Calculated properties

[GLLB-SC] orthorhombic KScHf2O6 [Amm2], 5 GPa: directionally averaged hole effective mass (harmonic mean) = 2.029 m_e
[PBE] rhombohedral BaAl2HfO6 [R32], 6 GPa: directionally averaged hole effective mass (harmonic mean) = 1.080 m_e
[PBEsol] WMo3S7Se [P3m1], +1% biaxial strain in the (0001) plane: directionally averaged hole effective mass (harmonic mean) = 0.848 m_e
[PBE+D3(BJ)] hexagonal InGaS2 [P6_3mc]: directionally averaged hole effective mass (harmonic mean) = 0.309 m_e, G_VRH = 18.76 GPa, Hill Young's modulus EH = 47.21 GPa, elastic stiffness c11 = 89.11 GPa, elastic stiffness c12 = 27.07 GPa
[PBE+D3(BJ)] tetragonal MgZnO2 [P-4m2], (110)-plane biaxial strain: -1.6%: directionally averaged hole effective mass (harmonic mean) = 0.804 m_e, energy relative to the unstrained structure = 2.141 meV atom⁻¹, half-trace of the in-plane stress tensor (compression negative) = -1.738 GPa
[r2SCAN] monoclinic TiSiC2 [Cm], +1.6% biaxial strain in (001), no Poisson relaxation: directionally averaged hole effective mass (harmonic mean) = 0.959 m_e
[PBEsol] rhombohedral BaFe2ZrO6 [R3]: directionally averaged hole effective mass (harmonic mean) = 2.766 m_e, largest local magnetic moment (spin contribution) = 3.642 μB
[PBE] ScCu2GaO4 [P-3m1], +3% biaxial strain in the (0001) plane (remark: doubtful): directionally averaged hole effective mass (harmonic mean) = 3.091 m_e, energy relative to the unstrained structure = 14.70 meV atom⁻¹
[PBEsol] rhombohedral ScAlO3 (scandium orthoaluminate) [R3] (remark: doubtful): directionally averaged hole effective mass (harmonic mean) = 1.316 m_e
[PBEsol] Ga2AlN3 [Imm2]: directionally averaged hole effective mass (harmonic mean) = 0.466 m_e
[r2SCAN] wurtzite AlP [P63mc], -3.6% biaxial strain in the (11-20) plane (remark: doubtful): directionally averaged hole effective mass (harmonic mean) = 0.592 m_e
[PBE] rhombohedral ScZnInO4 [R3m], shear strain of +1.5% between the [0001] and [1-100] directions: directionally averaged hole effective mass (harmonic mean) = 2.004 m_e, energy relative to the unstrained structure = 0.473 meV atom⁻¹, shear stress σs = 0.759 GPa